Computed values

compound	system	functional	remark	result
an O vacancy with added 2 H near the interface of amorphous Al2O3 on amorphous InGaZn4O7	0.2 Å into the amorphous InGaZn4O7 from interface 2	HISS	one site in one model; includes a wider rearrangement of the stack; not checked against measurements	EB (positive = exothermic binding) from 2 atomic H, same charge +1 on both sides of the reaction 4.81 eV; EB (positive = exothermic binding) from 2 atomic H, same charge 0 on both sides of the reaction 4.66 eV; total energy gain from adding 2 free H atoms, with the Fermi level at the bottom of the conduction band of amorphous InGaZn4O7 4.92 eV
O-deficient site (V_O) with 2 H added, close to the a-Al2O3/a-InGa3Zn2O8 interface	1.2 angstroms inside the Al2O3 (amorphous) from interface 1	HISS	one site in one model; a nearby site is lower; a lower state of another sort isn't counted; includes a wider rearrangement of the stack; a lower structure may be missing; not checked against measurements	EB (positive = exothermic binding) from 2 atomic H, same charge +2 on both sides of the reaction 5.26 eV